Computed values

PBEsol run on wurtzite-type AlN substituted with zinc on 18.8% of the cation sites and compensating nitrogen vacancies on 6.25% of the nitrogen sites, 0 GPa, Al₃₉Zn₉N₄₅ quasirandom supercell, single configuration, one polar domain (remark: not checked against measurements) finished: piezoelectric constant e33 = 1.44 C/m², piezoelectric constant e31 = -0.51 C/m², piezoelectric constant e15 = -0.31 C/m², piezoelectric constant e31,f of a clamped film = -1.01 C/m²